Q: What does WC give for FeCo3 in Fm-3m (remark: doubtful: it includes the strain energy of another functional's geometry)?
A: The ΔH_mix from the Im-3m end members Fe and Co is -27.19 meV per atom.

Q: What does WC give for B2 FeCo (remark: doubtful: it includes the strain energy of another functional's geometry)?
A: The ΔH_mix from the Im-3m end members Fe and Co is -98.86 meV per atom.